Computed values

GGA-PBE run on hexagonal GaSF (P-6m2) finished: density ρ = 3.60 g/cc, energy relative to competing phases = 205 meV atom⁻¹, E_coh per atom = 3.60 eV atom⁻¹